B5P2AsSb2 (space group #1) / PET-MAD-S 1.6 (machine-learned potential) / θD from the mean sound velocity: 648.8 K
CaYO4 (space group #8) / DFT (r2SCAN) / mean density of states in a window of roughly ±0.4 eV centred on EF: 0.838 states/eV per atom
Hf2Au3Cu, (110) slab, thickness ≈ 7 Å / BEEF-vdW / work function: 4.56 eV
Ni5GeAs2, (001) slab, slab thickness of about 11 Å, indexed in the ordered cell, As atoms nearest the surface replaced with Sb / DFT (r2SCAN) / mean density of states in a window of roughly ±0.2 eV centred on EF: 0.569 states/eV per atom
PuRh3 (space group Pm-3m), (111) surface, 6.8 Å film / SOGGA / mean density of states in a window of roughly ±0.2 eV centred on EF: 4.332 states/eV per atom
YBiO3 (space group #148), (0001) face, slab thickness = 9.8 Å / DFT (r2SCAN) / valence band maximum below the vacuum level: 6.41 eV
MgCd3ZnTe5 (space group R3m) / DFT-LDA (remark: doubtful: it includes the strain energy of another functional's geometry) / formation energy: -0.36 eV atom⁻¹
Y3GeTe2 (space group #71), neutral Y vacancy (V_Y) (site 1 of 2), 30-atom host supercell / hybrid DFT (HSE06) / mean density of states in a window of roughly ±0.4 eV centred on EF: 0.183 states/eV per atom
In2Ga2AlN5 (space group C2), (100) surface, 14.8 Å film / DFT (r2SCAN) / mean distance to the closest neighbouring atom: 1.945 angstrom / vertical distance between the film's topmost and bottommost nuclei: 13.94 angstrom / minimum nearest-neighbour distance: 1.804 angstrom
Hf2Sb (space group #139), Bi substitutional on Sb (Bi_Sb), 1-in-16 replacement / r2SCAN+SOC / mean density of states in a window of roughly ±0.4 eV centred on EF: 0.663 states/eV per atom
Ti2NbPd9 (space group #123), neutral Pd vacancy (V_Pd) (site 4 of 4), 48-atom supercell, elemental reference states / r2SCAN+SOC (remark: doubtful: it includes the strain energy of another functional's geometry) / formation energy: 2.10 eV
alpha-quartz SiO2 (space group P3221), Pb substituting for Si, 1 in 9 / DFT (r2SCAN) / substitutional energy: 7.84 eV
Fe5O8 (space group #12), (100) face, slab thickness = 4.8 Å / DFT (PBEsol) / net magnetization: 0.78 Bohr magnetons per atom
InGa7P2As6 (space group #35), neutral As antisite on the Ga site (As_Ga) (site 1 of 5), 32-atom supercell, elemental reference states / r2SCAN+D4 / formation energy: 2.50 eV
PdTe (space group R3m) / DFT (r2SCAN) / a-axis lattice constant: 11.19 angstrom / unit cell dimension c: 3.770 angstrom
Ti4AuGa3 (space group #123), Sn substitutional on Ga (Sn_Ga) (site 2 of 2), 1-in-12 replacement / r2SCAN+SOC (remark: doubtful: it includes the strain energy of another functional's geometry) / substitutional energy: 0.70 eV
Sr2SnO4 (space group P42/ncm), Fe substituting for Sn, 1 in 4 / DFT-LDA (remark: doubtful: it includes the strain energy of another functional's geometry) / substitutional energy: 2.00 eV
Ca2CoTeO6 (space group #14), neutral O vacancy (V_O) (site 3 of 3), 40-atom host supercell / DFT (PBEsol) (remark: doubtful: the result may have an error that comes from the set-up or the analysis) / calculated largest Eg near the Fermi energy: 0.227 eV
Mg2Pb3Se3Te2 (space group Imm2) / DFT (r2SCAN) / strong-absorption onset (α = 10 μm⁻¹): 1.879 eV / reflectance at 589 nm: 46.83 % / refractive index n (λ = 589 nm): 5.194 / imaginary refractive index (589 nm): 0.843 / refractive index n (λ = 193 nm): 1.605 / imaginary refractive index (193 nm): 1.738
TiPtSi (space group P63mc), neutral Ti-on-Si antisite, 36-atom cell, from the pure elements / DFT (r2SCAN) / formation energy: 2.01 eV
Pb2SnS2Te (space group #164) / PET-OMat-S (machine-learned potential) / average volume per atom: 28.9 Å³/atom
Sn2BO3Cl (space group #150) / DFT (r2SCAN) / average volume per atom: 18.2 Å³/atom
RaAg2SnSe4 (space group I222), (010) surface, 11.3 Å film / DFT (PBEsol) / surface energy per unit area: 0.25 J/m^2
chalcopyrite ZnSnN2, (110) face, slab thickness = 6.7 Å / DFT (PBEsol) / valence band maximum below the vacuum level: 5.51 eV
AgCuAl2S4 (space group #121) / DFT (PBEsol) (remark: without LO-TO splitting) / ω_max(Γ): 445 cm-1
Mn6Co5Ge (space group #65) / DFT (PBEsol) / formation energy: -0.01 eV atom⁻¹
Ti4Pt4GeSi3 (space group #121), Pb substitutional on Si (Pb_Si) (site 2 of 2), 1-in-6 replacement / LAK (remark: doubtful: it includes the strain energy of another functional's geometry) / substitutional energy: 1.92 eV
Hf2ZrIr9 (space group #123), Na substitutional on Hf (Na_Hf), 1-in-4 replacement / r2SCAN+D3(BJ)+SOC / mean density of states in a window of roughly ±0.4 eV centred on EF: 0.791 states/eV per atom
D019 Ti3In, (10-10) face, slab thickness = 15.2 Å / DFT (PBEsol) / work function: 4.21 eV
BaCoSO (space group P21/m), As substituting for S, 1 in 8 / r2SCAN+rVV10 / substitutional energy: 2.51 eV
Rb3KGa4H4 (space group #6) / DFT (r2SCAN) / average volume per atom: 23.5 Å³/atom
α-Cu3V2O8 (space group P-1), Al substituting for Cu (4-fold site), 1 in 6 / GAM / calculated highest occupied to lowest unoccupied eigenvalue gap: 0.000 eV